Calculated properties

TiWN2 (space group No. 156) by DFT (PBEsol) -> mean density of states in a window of roughly ±0.2 eV centred on E_F 0.235 states/eV per atom, ⟨v_F⟩ 2.448 10⁵ m/s
Ba2HfReO6 (space group No. 123), +3.38% [110]/[001] shear strain by PW91 -> mean density of states in a window of roughly ±0.2 eV centred on E_F 0.263 states/eV per atom, strain-induced change in total energy 4.245 meV atom⁻¹, shearing stress 2.883 GPa